Computed values

Mg6MnAs2 (P-62m), P-62m order with 42% unlike pairs
functional: DFT (PBEsol)
remark: not the ground state
ΔEf: -0.12 eV per atom

TaNi2 (Fd-3m)
functional: mBEEF
ΔEf: -0.22 eV per atom

La₆InPb₂ (P6̄2m)
functional: vdW-DF3-opt1
remark: doubtful: it includes the strain energy of another functional's geometry
ΔEf: -0.45 eV per atom

HfTi₂Fe₃Ir₃Ga₃ (Imm2)
functional: DFT (PBEsol)
ΔEf: -0.63 eV per atom

Fe₃Al₂Sn (P3̄m1)
functional: DFT-LDA
ΔEf: -0.24 eV per atom

Ca₃SeO₆ (R3̄)
functional: r2SCAN+rVV10
ΔEf: -2.46 eV per atom

Li₉NTe₃ (Pm3̄m)
functional: AM05
remark: doubtful: it includes the strain energy of another functional's geometry
ΔEf: -0.79 eV per atom

TaPd8 (I4/mmm)
functional: DFT-LDA
ΔEf: -0.34 eV per atom